Computed values

r2SCAN run on SnIn₉Mg₂ [P4/mmm, tetragonal] finished: ΔHf = -0.02 eV atom⁻¹
r2SCAN run on Ag₂Pt₄Pd₃ [P3m1, trigonal] finished: ΔHf = 0.01 eV atom⁻¹